1. fluorinated β-Ga2O3(010), with 11.6 F per nm², reaction Ga* + DME(g) → Ga(DME)* (DME = 1,2-dimethoxyethane) at a top Ga atom (originally bonded to 3 F and 2 O), 1.37 nm² cell: RPBE//r2SCAN+rVV10 (remark: not checked against measurements; the surface is metastable, as it has a lower form) reaction energy of the ligand's uptake -0.02 eV
2. cubic indium sesquioxide, O self-interstitial paired with Zr on the In site (O_i–Zr_In), In site (6 × O, 2.13–2.23 Å), q = +1: r2SCAN (remark: such values missed their lab check) initial-state O 1s binding-energy shift from the perfect crystal (one atom 1.0 Å from the defect's centre) 2.18 eV, initial-state O 1s binding-energy shift from the perfect crystal (one atom 1.5 Å from the defect's centre) 2.66 eV, initial-state O 1s binding-energy shift from the perfect crystal (one atom 2.1 Å from the defect's centre) 0.37 eV, initial-state O 1s binding-energy shift from the perfect crystal (mean over 2 atoms 2.3 Å from the defect's centre) 0.40 eV, initial-state O 1s binding-energy shift from the perfect crystal (one atom 2.9 Å from the defect's centre) 0.43 eV, initial-state O 1s binding-energy shift from the perfect crystal (one atom 3.1 Å from the defect's centre) 0.44 eV
3. α-cristobalite SiO2(101) with 4.9 single silanols per nm², reaction Hf-O-H* + HfCl4 → Hf-O-HfCl3* + HCl (next cycle's ligand exchange; following O-H* + HfCl4 → O-HfCl3* + HCl and then O-HfCl3* + H2O → O-HfCl2(OH)* + HCl and then O-HfCl2(OH)* + H2O → O-HfCl(OH)2* + HCl and then O-HfCl(OH)2* + H2O → O-Hf(OH)3* + HCl; the grafted Hf is bonded to one O and one OH of the surface), 1.63 nm² cell: r2SCAN+rVV10 (remark: this method missed its lab check on barriers; a lower path may exist) activation barrier (from the adsorbed state) 1.27 eV, transition-state energy (relative to the separated reactants) -0.76 eV, reverse barrier (from the adsorbed products) 0.11 eV, overall barrier (largest rise from any state to a later one, desorption included) 1.33 eV
4. gaseous ZnMe(OH), name: hydroxo(methyl)zinc: PBE0-D3(BJ)//ωB97X-D3(BJ) (remark: not checked against measurements) vertical ionization energy 10.40 eV, adiabatic ionization energy 9.98 eV
5. gaseous nBuNH2⁺, doublet, cation of: butylamine: ωB97X-D3(BJ) Hirshfeld charge on the CH3 group 0.06 e, least positive Hirshfeld charge on one CH2 group 0.07 e, most positive Hirshfeld charge on one CH2 group 0.25 e, Hirshfeld charge on the NH2 group 0.51 e, Hirshfeld spin population on the CH3 group 0.05, lowest Hirshfeld spin population on one CH2 group 0.03
6. a-In-Zn-O (cation ratio In:Zn = 2:1), O atom (bonded to 3 In and 1 Zn; 3.32 Å from the defect) at interstitial H (charge -1; as a hydroxyl; nearest metals Zn at 2.5 Å, Zn at 2.6 Å, In at 2.6 Å, In at 2.6 Å and In at 2.8 Å): HSE06 on r2SCAN geometries (remark: such values missed their lab check; a learned potential made the glass; it may ionize in a larger cell; metals trap two of the electrons, and in HSE06 such forms are almost never as stable as charge +1; includes a lasting rearrangement of the glass) quadrupole coupling C_Q of ¹⁷O 1.76 MHz
7. bare Cu(111), reaction RuO4 → RuO3* + O* at a full inhibitor layer of 2,2,6,6-tetramethyl-3,5-heptanedione (enol) (bound by Hthd → C11H19O2* + ½ H2; 1.3 per nm²), 1.48 nm² cell, gas at 10 Pa: transition-state theory on r2SCAN+rVV10 (remark: not checked against measurements; from a constrained structure, not a true saddle; the inhibitors move aside, over an unknown barrier; the product can fall back, so it assumes a further step that takes 1 s; with estimated vibrations) log10 of the net rate per site in s⁻¹, ignoring competing reactions (150 °C) -5.2, log10 of the net rate per site in s⁻¹, ignoring competing reactions (250 °C) -4.0, log10 of the net rate per site in s⁻¹, ignoring competing reactions (350 °C) -3.3
8. beryllium–sodium neutral-atom pair in isolation, lowest-energy electronic solution found, interaction potential in units of the bare nucleus–nucleus Coulomb energy: scalar-relativistic r2SCAN (remark: not checked against measurements) screening function (0.25 Å apart) 0.280, screening function (0.3 Å apart) 0.236, screening function (0.35 Å apart) 0.205, screening function (0.4 Å apart) 0.177, screening function (0.45 Å apart) 0.150, screening function (0.5 Å apart) 0.126
9. elementary step CH2CH2CHC* + * → CHCH2CHC* + H* on Ru(0001): rev-vdW-DF2 (remark: not checked against measurements) reaction energy (each species adsorbed separately) -0.33 eV
10. monoclinic HfO2 (space group P21/c), P on O's site, charge 0, spin 1/2, on the O site with 3 Hf at a mean 2.08 Å, about C1 symmetry, nucleus: Hf with 6 O at 2.06 to 2.28 Å and 1 P at 2.45 Å, 2.45 Å from the atom with the most spin: DD-PBE0 on HSE06 geometries (remark: this charge is never the stable one; the isotropic part lacks core polarization) isotropic ¹⁷⁷Hf hyperfine coupling a 75.3 MHz, axial ¹⁷⁷Hf hyperfine coupling b (A∥ = a + 2b) 7.40 MHz
11. gas-phase reaction InMe2(dmp) + HF → InMeF(dmp) + CH4, dmp: 3-dimethylaminopropyl: CCSD(T)//PBE0-D3(BJ) (remark: not checked against measurements) reaction enthalpy at 298 K -122.3 kJ/mol
12. gaseous MnCl(CO)4⁻, doublet, anion of: tetracarbonylchloromanganese: ωB97X-D3(BJ) Hirshfeld spin population on each carbonyl ligand 0.05
13. W (110), bare, reaction Hf(MeCp)2Me(OMe) → Hf(MeCp)2(OMe)* + Me* (Hf(MeCp)2Me(OMe) = methoxo(methyl)bis(methylcyclopentadienyl)hafnium) at a full inhibitor layer of trimethoxy(propyl)silane (bound by Si(nPr)(OMe)3 → SiC5H13O2* + CH2O* + ½ H2; 2.0 per nm²), in-plane cell area 1.48 nm²: r2SCAN+rVV10 (remark: not checked against measurements; an unconfirmed saddle; the inhibitors move aside, over an unknown barrier) transition-state energy (relative to the separated reactants) 0.99 eV, activation barrier (from the adsorbed state) 2.11 eV, shift of the transition-state energy by the inhibitor (inhibited less uninhibited surface, each at its best site) 4.08 eV
14. Ir(211) with adsorbed NH2NH: RPBE//rev-vdW-DF2 (remark: the same calculation in rev-vdW-DF2 missed its lab check) formation energy (against NH3(g) and H2(g)) 1.05 eV
15. Cu substituting for one Al atom in the top layer of Al/Ru-terminated RuAl(110): RPBE on rescaled rev-vdW-DF2 geometries (remark: the same calculation in rev-vdW-DF2 missed its lab check on pure metals) substitution energy (Cu taken from solid Cu, Al returned to solid Al) 1.91 eV, segregation energy (from the like site 4.2 Å deep, negative if this site is favored) -0.26 eV
16. tetragonal Al3Ru2 (space group #139): rev-vdW-DF2 (remark: not checked against measurements) harmonic free energy of formation at 200 °C -0.648 eV/atom, harmonic free energy of formation at 300 °C -0.643 eV/atom, harmonic free energy of formation at 400 °C -0.638 eV/atom
17. a-Ga-Zn-O (cation ratio Ga:Zn = 1:2), O atom (neighbours Zn at 1.92 Å (which has 4 O), Zn at 1.99 Å (3 O), Zn at 1.99 Å (5 O), Zn at 2.04 Å (4 O); 2.59 Å from the defect) at interstitial H (charge -1; as H on metal; nearest metals Zn at 1.7 Å, Zn at 1.7 Å, Zn at 2.6 Å, Ga at 2.6 Å and Zn at 3.4 Å): r2SCAN ΔSCF (remark: not checked against measurements; a learned potential made the glass; usually not the lowest form at this charge; without the cell's charged background, about 0.2 eV higher per unit of positive charge) core-level O 1s binding-energy shift (relative to its element's mean in the defect-free film) -0.69 eV
18. nickel disilicide (NiSi2), type A step (close-packed edge, {100}-type riser) between (111) terraces, fluorite structure, unreconstructed, Si-Ni-Si trilayer-terminated terraces, single-layer step, vicinal (112) surface, terrace width 8.8 Å, most stable edge termination in PBEsol at mid-range chemical potentials, lowest-coordinated atom 5-fold Si, stoichiometric: PBEsol (remark: such dipoles came out smaller than the few measured ones) step dipole moment per period (positive if it lowers the work function) -0.271 D
19. adsorbed CoH(PF3)4 on Al/Co-terminated CoAl(110): RPBE//rev-vdW-DF2 (remark: the same calculation in rev-vdW-DF2 missed its lab check) adsorption energy (negative if bound) 0.27 eV, formation energy (against Co(s), HF(g), PH3(g) and H2(g)) -5.22 eV
20. 4H-SiC (space group P63mc), Hf on C's site, on the 2b site with 4 Si neighbours at a mean 1.88 Å: HSE06 distance from the Hf atom to its nearest neighbour, C (charge +3) 2.18 Å, displacement of the Hf atom from the lattice site (charge +3) 1.54 Å, distance from the Hf atom to its nearest neighbour, C (charge +2) 2.18 Å, displacement of the Hf atom from the lattice site (charge +2) 1.50 Å, distance from the Hf atom to its nearest neighbour, C (charge +1) 2.23 Å, displacement of the Hf atom from the lattice site (charge +1) 1.45 Å
21. reaction Si(SiH3)F3(g) + e⁻ → SiF3⁺(g) + SiH3(g) + 2e⁻: r2SCAN-D4//ωB97X-D3(BJ) (remark: not checked against measurements) thermochemical threshold energy at 0 K 12.52 eV
22. reaction Pt(MeCp)(CH3)2* → Pt(MeCp)(CH3)* + CH3* on Si-terminated PtSi(011) (axes b < a < c): RPBE//rev-vdW-DF2 (remark: this method puts whole depositions too far uphill) reaction energy (each species adsorbed separately) -1.45 eV
23. amorphous 1:1:2 indium-gallium-zinc oxide, Zn atom (bonded to 4 O and 1 H; to 4 O without the defect; 1.93 Å from the defect) at interstitial H (charge -1; as H on metal; nearest metals Ga at 1.6 Å, Zn at 1.9 Å, Zn at 2.3 Å, In at 3.0 Å and Zn at 3.2 Å): HSE06 on r2SCAN geometries (remark: such values missed their lab check; a learned potential made the glass; usually not the lowest form at this charge; includes a lasting rearrangement of the glass) quadrupole coupling C_Q of ⁶⁷Zn -7.5 MHz
24. clean AlN(10-10), ordered monolayer of the thiol C12H26S (R-SH → RS* + H*, R = dodecyl, H* on a surface anion): optB88-vdW on rev-vdW-DF2 geometries (remark: not checked against measurements; a small difference, which magnifies errors) reaction energy per added molecule (on going from 2.59 to 3.24 per nm², negative if favourable) -4.4 eV, reaction energy per added molecule (on going from 3.24 to 4.32 per nm², negative if favourable) -4.4 eV
25. the aqueous cleavage of the Si-N bond of Si(NH2)2(OH)-NH2 (a cluster model of silicon nitride) by H3PO4, 3 further explicit waters, etchant at 1 mol/L, associative path: ωB97M-V/C-PCM//B3LYP-D4 (remark: this method missed its lab check; the change with temperature is unreliable; ωB97M-V's Si-N barriers are far below those from measured etch rates) log10 of the Eyring rate per bond in s⁻¹ (80 °C, 1 mol/L of etchant) 7.0, log10 of the Eyring rate per bond in s⁻¹ (160 °C, 1 mol/L of etchant) 8.3
26. amorphous 2:1:2 indium-gallium-zinc oxide, In atom (bonded to 5 O; 3.78 Å from the defect) at interstitial H (charge +1; as a hydroxyl; nearest metals In at 2.6 Å, In at 2.7 Å, Zn at 2.7 Å, Zn at 2.8 Å and Zn at 3.0 Å): r2SCAN (remark: not checked against measurements; a learned potential made the glass; without the cell's charged background, about 0.2 eV higher per unit of positive charge; with the core hole its sign may differ) initial-state In 1s binding-energy shift (relative to its element's mean in the defect-free film) 0.08 eV, initial-state In 1s binding-energy shift (relative to the same atom without the defect) 0.08 eV
27. a-In-Ga-O (cation ratio In:Ga = 1:1), O atom (bonded to 2 In and 1 Ga; 3.32 Å from the defect) at interstitial H (charge -1; as H on metal; nearest metals In at 1.8 Å, Ga at 2.7 Å, In at 2.8 Å, Ga at 2.9 Å and Ga at 3.1 Å): r2SCAN (remark: such values missed their lab check; a learned potential made the glass; usually not the lowest form at this charge) quadrupole coupling C_Q of ¹⁷O 5.57 MHz, field-gradient asymmetry η 0.12
28. hydroxylated monoclinic ZrO2(-111), with 4.5 bridging OH per nm², RuO4 adsorbed, 1.33 nm² cell: r2SCAN+rVV10 (remark: includes a rearrangement of the surface) change in the cell's dipole moment on adsorption (positive if its positive end points outward) -0.33 e Å, zero-point correction to the adsorption energy 0.02 eV, harmonic entropy of adsorption (250 °C, 1 bar) -179 J/(mol K)
29. OH-terminated amorphous Al2O3 (7.2 OH nm⁻²), MoOCl4 adsorbed on a full inhibitor layer of acetic acid (bound by AcOH + OH* → C2H3O2* + H2O; 5.4 per nm²), supercell area 1.11 nm², p_gas = 10 Pa: transition-state theory on HSE06-D3(BJ)//r2SCAN+rVV10 (remark: not checked against measurements; one patch of a glass that a learned potential made; the reference layer relaxed to a lower form; the slab has a lower form; with estimated vibrations) log10 of the equilibrium fractional coverage by the intact molecule, ignoring reactions (400 °C) -6.3
30. Ir/1H-WS2 free-standing monolayer with a four-S vacancy cluster made of two adjacent empty columns (one Ir atom): RPBE on r2SCAN+rVV10 geometries (remark: not checked against measurements; leaving the opening costs more) barrier to pass through the sheet from where it lands 1.64 eV
31. one added water molecule (whole or as two hydroxyls) in amorphous In-Zn oxide (In:Zn = 1:3), charge 0, as two hydroxyls, with O bonded to Zn at 2.05 Å, Zn at 2.10 Å, In at 2.15 Å, and O bonded to Zn at 2.04 Å, Zn at 2.08 Å, Zn at 2.10 Å: r2SCAN (remark: a learned potential made the glass) highest harmonic wavenumber of the defect's atoms, with the host held 3505 cm-1, mean Bader charge of that O -1.29 e
32. amorphous In-Zn oxide (In:Zn = 1:1), O atom (neighbours Zn at 1.96 Å (which has 4 O), In at 2.03 Å (5 O), In at 2.13 Å (5 O); 2.53 Å from the defect) at an O vacancy (charge +2; the missing O was bonded to 4 In; nearest metals In at 2.1 Å, In at 2.3 Å, In at 2.6 Å, In at 2.7 Å and Zn at 3.0 Å): LAK ΔSCF on r2SCAN geometries (remark: not checked against measurements; a learned potential made the glass; includes a lasting rearrangement of the glass; without the cell's charged background, about 0.2 eV higher per unit of positive charge) core-level O 1s binding-energy shift (relative to its element's mean in the defect-free film) 0.12 eV